DFT results

Task: estimate the HSE06+D3(BJ) result for a neutral missing As atom (VAs) in triclinic As2Cl2Hg3 (P-1) (35-atom cell, from the pure elements) (remark: doubtful: it includes the strain energy of another functional's geometry).
Answer: formation energy 1.49 eV

Task: estimate the HSE06 hybrid DFT result for a neutral Ge vacancy (site 4 of 11) in SnGe11Si4 (P1) (32-atom cell).
Answer: density of states N(E) averaged over approximately EF ± 0.4 eV 0.114 states/eV per atom